r2SCAN gives a Ni_Si center in zircon (ZrSiO₄) (remark: this charge state isn't settled) a closest nickel–oxygen distance, charge state 0 of 1.74 angstrom and a nickel displacement from the lattice site in the 0 charge state of 0.00 angstrom.